Mn2AsTe (I-42d), double counting: fixed, kelvin: 600 by r2SCAN+DMFT at 600 K with a fixed double counting => magnetic ions' share of the states at the poorer edge of the gap by DMFT, taken as 0 if there is no gap or a wide band sets it 0.00 %
V2O5 (#59) by HSE06 => net magnetic moment 0.00 μB per atom
BaLa11Sb4Te8 (#123) by r2SCAN+rVV10 => volume 34.7 Å³ per atom
Sr23ZnZr4O32 (#8) by r²SCAN => formation energy -3.10 eV per atom
Ti5Ge4 (#92) by r²SCAN => volume 16.0 Å³ per atom
Nd4SmTbTa2N8 (#12) by r²SCAN => density 9.71 g/cm³, energy above competing phases 52 meV/atom, states at Fermi level 0.25 per eV per atom
Al8Mo11ReN24 (#38) by r²SCAN => Young's modulus 487 GPa
Li5CoN3 (#44) by r²SCAN => density 2.81 g/cm³, energy above competing phases 5 meV/atom, cohesive energy 3.40 eV/atom